## GeSi3W2(100) slab (P2_1/m, monoclinic), film thickness 9.1 Å
HSE06 results
computed bandgap: 0.00 eV

## CN (Pnnm)
HSE06 results
computed bandgap: 5.37 eV

## Sn3Ge3Si (Cm)
HSE12+SOC results
density of electronic states g(E) within roughly 0.4 eV on either side of the Fermi level: 0.015 states/eV per atom

## Ca2O8Zr3(100) slab (C2/m, monoclinic), film thickness 15.7 Å
LDA results
ionization potential: 4.37 eV